Simulation summary

SiC [F-43m], Nb on Si's site at the perfect screw dislocation, Burgers vector 1/2⟨110⟩, line along ⟨110⟩, core structure: glide set, reconstructed with a double period, one defect per 12.3 Å of line
functional: HSE06 on r²SCAN geometries
remark: not checked against measurements
most stable charge state (at the core, Fermi level at mid-gap): 1 e
most stable charge state (in the bulk, Fermi level at mid-gap): 1 e
transition level above the bulk valence band (+1/0, at the core): 1.66 eV